{"formula": "[CrI(H2O)5]²⁺ dissolved in water", "case": "octahedral coordination, spin quartet", "xc": "B3LYP-D4/C-PCM with 12 explicit outer waters", "mean bond length from Cr to I [Å]": 2.752, "mean bond length from Cr to water [Å]": 2.007, "number of hydrogen bonds donated to the outer waters": 9, "number of hydrogen bonds accepted from the outer waters": 2}